First-principles data

Task: estimate the HSE06+SOC result for Al0.125Ga0.875N/In0.1875Al0.8125N on GaN(10−10) (remark: this method failed a lab check: barrier for holes).
Answer: band offset VBM(Al0.125Ga0.875N) − VBM(In0.1875Al0.8125N) 0.0813 eV

Task: estimate the a dielectric-dependent hybrid+SOC result for the interface of Pb0.5Sr0.5SnO3 with SrTi0.25Hf0.75O3 grown on K0.5Ag0.5Ta0.5Nb0.5O3(001).
Answer: band offset VBM(Sr0.5Pb0.5SnO3) − VBM(SrHf0.75Ti0.25O3) 0.720 eV, calculated band gap of Pb0.5Sr0.5SnO3 3.39 eV and calculated band gap of SrTi0.25Hf0.75O3 4.96 eV

Q: What does a dielectric-dependent hybrid+SOC give for K0.5Na0.5TaO3/PbHf0.75Ge0.25O3 on PbHf0.75Ge0.25O3(001)?
A: The band offset VBM(K0.5Na0.5TaO3) − VBM(PbHf0.75Ge0.25O3) is -0.801 eV, the calculated band gap of K0.5Na0.5TaO3 is 3.74 eV and the calculated band gap of PbHf0.75Ge0.25O3 is 3.19 eV.

Task: estimate the HSE06+SOC result for the interface of Ge with Ga0.5625In0.4375P grown on Zn0.5625Cd0.4375S(110).
Answer: band offset VBM(Ge) − VBM(In0.4375Ga0.5625P) 1.04 eV, calculated band gap of Ge 0.633 eV and calculated band gap of Ga0.5625In0.4375P 2.04 eV

Task: estimate the HSE06+SOC result for AlAs/ZnSe on In0.25Ga0.75As(110).
Answer: band offset VBM(AlAs) − VBM(ZnSe) 0.517 eV, calculated band gap of AlAs 1.92 eV and calculated band gap of ZnSe 2.10 eV
Experiment gives the interface of AlAs with ZnSe a valence band offset of 0.2 eV (in size, (001) face, Se-rich interface).

Task: estimate the a dielectric-dependent hybrid+SOC result for the interface of YScO3 with CaTiO3 grown on SrTiO3(001).
Answer: band offset VBM(YScO3) − VBM(CaTiO3) -0.144 eV, calculated band gap of YScO3 6.84 eV and calculated band gap of CaTiO3 3.83 eV

Q: What does a dielectric-dependent hybrid+SOC give for the interface of β-Ga1.25Al0.75O3 with β-Ga0.75Al1.25O3 grown on β-Ga1.25Al0.75O3(−201) (remark: this method failed a lab check: barrier for holes)?
A: The band offset VBM(β-Ga1.25Al0.75O3) − VBM(β-Ga0.75Al1.25O3) is 0.155 eV.

Task: estimate the a dielectric-dependent hybrid+SOC result for β-In0.25Ga1.75O3/β-AlIn0.25Ga0.75O3 on β-In0.25Ga1.75O3(001) (remark: this method failed a lab check: barrier for holes).
Answer: band offset VBM(β-In0.25Ga1.75O3) − VBM(β-AlIn0.25Ga0.75O3) 0.144 eV

Task: estimate the a dielectric-dependent hybrid+SOC result for the interface of Ca0.5Sr0.5SnO3 with BaTiO3 grown on BaTiO3(001).
Answer: band offset VBM(Sr0.5Ca0.5SnO3) − VBM(BaTiO3) -1.01 eV, calculated band gap of Ca0.5Sr0.5SnO3 4.65 eV and calculated band gap of BaTiO3 3.19 eV

Task: estimate the a dielectric-dependent hybrid+SOC result for the interface of SrSn0.5Hf0.5O3 with Pb0.5Sr0.5HfO3 grown on Pb0.5Sr0.5HfO3(001).
Answer: band offset VBM(SrHf0.5Sn0.5O3) − VBM(Sr0.5Pb0.5HfO3) -1.35 eV, calculated band gap of SrSn0.5Hf0.5O3 6.62 eV and calculated band gap of Pb0.5Sr0.5HfO3 4.27 eV

Q: What does a dielectric-dependent hybrid+SOC give for β-Al1.25Ga0.75O3/β-AlGaO3 on β-AlGaO3(010) (remark: this method failed a lab check: barrier for holes)?
A: The band offset VBM(β-Al1.25Ga0.75O3) − VBM(β-AlGaO3) is -0.0637 eV.

Q: What does a dielectric-dependent hybrid+SOC give for the interface of SrTi0.75Sn0.25O3 with LaAlO3 grown on La0.5Y0.5Al0.5Sc0.5O3(001)?
A: The band offset VBM(SrSn0.25Ti0.75O3) − VBM(LaAlO3) is -0.152 eV, the calculated band gap of SrTi0.75Sn0.25O3 is 3.89 eV and the calculated band gap of LaAlO3 is 5.42 eV.

Q: What does a dielectric-dependent hybrid+SOC give for the interface of BaTiO3 with SrHfO3 grown on KNbO3(001)?
A: The band offset VBM(BaTiO3) − VBM(SrHfO3) is 0.756 eV, the calculated band gap of BaTiO3 is 3.19 eV and the calculated band gap of SrHfO3 is 6.32 eV.

Q: What does a dielectric-dependent hybrid+SOC give for the interface of BaZrO3 with LaInO3 grown on BaZrO3(001)?
A: The band offset VBM(BaZrO3) − VBM(LaInO3) is -0.288 eV, the calculated band gap of BaZrO3 is 5.16 eV and the calculated band gap of LaInO3 is 4.64 eV.

Task: estimate the a dielectric-dependent hybrid+SOC result for the interface of KTaO3 with KSb0.75Ta0.25O3 grown on NaTaO3(001).
Answer: band offset VBM(KTaO3) − VBM(KTa0.25Sb0.75O3) 0.384 eV, calculated band gap of KTaO3 3.87 eV and calculated band gap of KSb0.75Ta0.25O3 3.73 eV

Q: What does a dielectric-dependent hybrid+SOC give for the interface of Pb0.5Sr0.5HfO3 with PbHfO3 grown on PbHfO3(001)?
A: The band offset VBM(Sr0.5Pb0.5HfO3) − VBM(PbHfO3) is 0.0252 eV, the calculated band gap of Pb0.5Sr0.5HfO3 is 4.30 eV and the calculated band gap of PbHfO3 is 3.48 eV.

Q: What does a dielectric-dependent hybrid+SOC give for AgTaO3/PbTiO3 on SrTiO3(001)?
A: The band offset VBM(AgTaO3) − VBM(PbTiO3) is -0.567 eV, the calculated band gap of AgTaO3 is 3.28 eV and the calculated band gap of PbTiO3 is 2.41 eV.

Task: estimate the a dielectric-dependent hybrid+SOC result for β-AlGaO3/β-Ga2O3 on β-Al0.75Ga1.25O3(001) (remark: this method failed a lab check: barrier for holes).
Answer: band offset VBM(β-AlGaO3) − VBM(β-Ga2O3) -0.0993 eV

Task: estimate the HSE06+SOC result for the interface of Ga0.8125Al0.1875N with In0.125Al0.3125Ga0.5625N grown on Ga0.8125Al0.1875N(10−10) (remark: this method failed a lab check: barrier for holes).
Answer: band offset VBM(Al0.1875Ga0.8125N) − VBM(In0.125Al0.3125Ga0.5625N) -0.112 eV

Q: What does HSE06+SOC give for the interface of In0.0625Al0.25Ga0.6875N with GaN grown on GaN(0001) (remark: this method failed a lab check: barrier for holes)?
A: The band offset VBM(In0.0625Al0.25Ga0.6875N) − VBM(GaN) is -0.144 eV.

Q: What does HSE06+SOC give for the interface of ZnSe with Ge grown on Ge(110)?
A: The band offset VBM(ZnSe) − VBM(Ge) is -1.55 eV, the calculated band gap of ZnSe is 2.32 eV and the calculated band gap of Ge is 0.716 eV.
When the interface of Ge with ZnSe is measured, the valence band offset is 1.4 eV (Ge's edge is the higher, amorphous and crystalline Ge on cleaved ZnSe, photoemission).

Task: estimate the HSE06+SOC result for the interface of Al0.875Ga0.125P0.5625Sb0.4375 with Ge grown on Cd0.625Mg0.375S(110).
Answer: band offset VBM(Al0.875Ga0.125P0.5625Sb0.4375) − VBM(Ge) -0.896 eV, calculated band gap of Al0.875Ga0.125P0.5625Sb0.4375 1.45 eV and calculated band gap of Ge 0.239 eV

Q: What does HSE06+SOC give for Ge0.875Sn0.125/Si0.625Ge0.375 on Ge0.96875Sn0.03125(001)?
A: The band offset VBM(Ge0.875Sn0.125) − VBM(Si0.625Ge0.375) is 0.526 eV and the calculated band gap of Si0.625Ge0.375 is 0.517 eV.

Q: What does HSE06+SOC give for the interface of Ge0.90625Si0.09375 with Zn0.6875Hg0.3125S grown on Ge(110)?
A: The band offset VBM(Si0.09375Ge0.90625) − VBM(Hg0.3125Zn0.6875S) is 1.60 eV, the calculated band gap of Ge0.90625Si0.09375 is 0.749 eV and the calculated band gap of Zn0.6875Hg0.3125S is 1.91 eV.

Q: What does a dielectric-dependent hybrid+SOC give for β-Al1.25In0.25Ga0.5O3/β-Al0.5Ga1.5O3 on β-Al0.5Ga1.5O3(010) (remark: this method failed a lab check: barrier for holes)?
A: The band offset VBM(β-Al1.25In0.25Ga0.5O3) − VBM(β-Al0.5Ga1.5O3) is -0.186 eV.

Task: estimate the HSE06+SOC result for Ge/In0.375Al0.25Ga0.375As0.5625P0.4375 on Ge(110).
Answer: band offset VBM(Ge) − VBM(In0.375Al0.25Ga0.375As0.5625P0.4375) 0.789 eV, calculated band gap of Ge 0.716 eV and calculated band gap of In0.375Al0.25Ga0.375As0.5625P0.4375 1.71 eV

Q: What does HSE06+SOC give for the interface of GaSb with In0.0625Al0.1875Ga0.75As0.375Sb0.625 grown on In0.58Ga0.42As(001)?
A: The band offset VBM(GaSb) − VBM(In0.0625Al0.1875Ga0.75As0.375Sb0.625) is 0.382 eV and the calculated band gap of GaSb is 0.659 eV.

Q: What does HSE06+SOC give for the interface of GaSb0.375As0.625 with Hg0.3125Cd0.1875Mg0.5S0.3125Se0.6875 grown on Hg0.1875Cd0.8125S(110)?
A: The band offset VBM(GaAs0.625Sb0.375) − VBM(Hg0.3125Cd0.1875Mg0.5S0.3125Se0.6875) is 1.43 eV, the calculated band gap of GaSb0.375As0.625 is 0.630 eV and the calculated band gap of Hg0.3125Cd0.1875Mg0.5S0.3125Se0.6875 is 1.84 eV.

Q: What does a dielectric-dependent hybrid+SOC give for the interface of BaZrO3 with PbSnO3 grown on Ba0.5Pb0.5HfO3(001)?
A: The band offset VBM(BaZrO3) − VBM(PbSnO3) is -0.747 eV, the calculated band gap of BaZrO3 is 5.25 eV and the calculated band gap of PbSnO3 is 2.95 eV.

Q: What does a dielectric-dependent hybrid+SOC give for the interface of LaSc0.25Al0.75O3 with AgSb0.5Ta0.5O3 grown on LaSc0.25Al0.75O3(001)?
A: The band offset VBM(LaAl0.75Sc0.25O3) − VBM(AgTa0.5Sb0.5O3) is -0.478 eV, the calculated band gap of LaSc0.25Al0.75O3 is 5.93 eV and the calculated band gap of AgSb0.5Ta0.5O3 is 3.78 eV.

Q: What does HSE06+SOC give for the interface of Ga0.5In0.5As with Zn0.125Mg0.875S0.0625Se0.9375 grown on Ga0.5In0.5As(110)?
A: The band offset VBM(In0.5Ga0.5As) − VBM(Zn0.125Mg0.875S0.0625Se0.9375) is 1.77 eV, the calculated band gap of Ga0.5In0.5As is 0.680 eV and the calculated band gap of Zn0.125Mg0.875S0.0625Se0.9375 is 3.32 eV.

Q: What does HSE06+SOC give for the interface of GaAs with Cd0.1875Zn0.8125Se grown on Ge(110)?
A: The band offset VBM(GaAs) − VBM(Zn0.8125Cd0.1875Se) is 0.845 eV, the calculated band gap of GaAs is 1.31 eV and the calculated band gap of Cd0.1875Zn0.8125Se is 2.07 eV.